{"compound": "orthorhombic (Pca2_1) HfO₂(001) ferroelectric capacitor with Ti-terminated TiN(111) electrodes at zero bias", "system": "8 cation planes thick, rock-salt TiN strained to fit the film, abrupt single-domain model, polarization counted from cubic fluorite, with 1/2 O removed and 1/2 F added for each outermost cation at its top interface, polarized toward the top interface, planes counted from the interface that the polarization points away from", "method": "r²SCAN+rVV10", "remark": "not checked against measurements", "local density of states at the Fermi energy in cation plane 1 [per eV per cation]": 0.24, "local density of states at the Fermi energy in cation plane 2 [per eV per cation]": 0.011, "local density of states at the Fermi energy in cation plane 3 [per eV per cation]": 0.0014, "local density of states at the Fermi energy in cation plane 4 [per eV per cation]": 0.00014, "local density of states at the Fermi energy in cation plane 5 [per eV per cation]": 0.00024, "local density of states at the Fermi energy in cation plane 6 [per eV per cation]": 0.0033}
{"compound": "shorted MIM capacitor with a wurtzite Al₀.₆₇Sc₀.₃₃N(0001) dielectric and Mo(110) electrodes", "system": "8 cation planes thick, ordered alloy with zigzag chains of the rarer cation, bcc Mo strained to fit the film, abrupt single-domain model, with Ta in place of the metal of the electrode's first plane at its top interface, polarized away from the top interface, planes counted from the interface that the polarization points away from", "method": "r²SCAN+rVV10", "remark": "not checked against measurements", "local density of states at the Fermi energy in cation plane 1 [per eV per cation]": 0.063, "local density of states at the Fermi energy in cation plane 2 [per eV per cation]": 0.0063, "local density of states at the Fermi energy in cation plane 3 [per eV per cation]": 0.00093, "local density of states at the Fermi energy in cation plane 4 [per eV per cation]": 0.00014, "local density of states at the Fermi energy in cation plane 5 [per eV per cation]": 0.00031, "local density of states at the Fermi energy in cation plane 6 [per eV per cation]": 0.0013}